First-principles data

## bare (110) face of tungsten, (cyclopentadienyl)tris(dimethylamido)hafnium adsorbed on a full inhibitor layer of CF3COOH (bound by CF3COOH → C2OF3* + O* + ½ H2; 3.4 per nm²), less one molecule per cell,, 1.48 nm² cell
transition-state theory on rev-vdW-DF2//r²SCAN+rVV10 results
remark: not checked against measurements; with estimated vibrations
Arrhenius activation energy of molecular desorption (250 °C): 1.30 eV
log10 of the rate constant of molecular desorption in s⁻¹ (150 °C): 8.5
log10 of the rate constant of molecular desorption in s⁻¹ (250 °C): 11.5

## amorphous SiO2 with 4.1 OH per nm², HfCl4 adsorbed on a full inhibitor layer of butyltrihydroxysilane (bound by Si(nBu)(OH)3 + H* → SiC4H11O2* + H2O; 2.8 per nm²), 1.45 nm² cell
transition-state theory on optB88-vdW//r²SCAN+rVV10 results
remark: not checked against measurements; one patch of a glass that a learned potential made; the slab has a lower form; with estimated vibrations
Arrhenius activation energy of molecular desorption (250 °C): 1.63 eV
log10 of the rate constant of molecular desorption in s⁻¹ (150 °C): -1.9
log10 of the rate constant of molecular desorption in s⁻¹ (250 °C): 1.8
log10 of the rate constant of molecular desorption in s⁻¹ (350 °C): 4.3

## bare (0001) face of ruthenium, dicarbonyl(cyclopentadienyl)cobalt adsorbed on a full inhibitor layer of butanethiol (bound by BuSH → C4H9S* + ½ H2; 5.7 per nm²), less one molecule per cell,, 1.57 nm² cell
transition-state theory on optB88-vdW//r²SCAN+rVV10 results
remark: not checked against measurements; it binds more strongly between the inhibitors; rates may be too high at low temperature; with estimated vibrations
Arrhenius activation energy of molecular desorption (250 °C): 0.63 eV
log10 of the rate constant of molecular desorption in s⁻¹ (150 °C): 9.6
log10 of the rate constant of molecular desorption in s⁻¹ (250 °C): 11.1
log10 of the rate constant of molecular desorption in s⁻¹ (350 °C): 12.0

## amorphous Al2O3 with 7.2 F per nm², MoOCl4 adsorbed, 1.11 nm² cell
transition-state theory on optB88-vdW//r²SCAN+rVV10 results
remark: not checked against measurements; includes a rearrangement of the surface; one patch of a glass that a learned potential made; the slab has a lower form
Arrhenius activation energy of molecular desorption (250 °C): 1.18 eV
log10 of the rate constant of molecular desorption in s⁻¹ (150 °C): 3.2
log10 of the rate constant of molecular desorption in s⁻¹ (250 °C): 5.9
log10 of the rate constant of molecular desorption in s⁻¹ (350 °C): 7.7
log10 of the rate constant of molecular desorption in s⁻¹ (450 °C): 9.0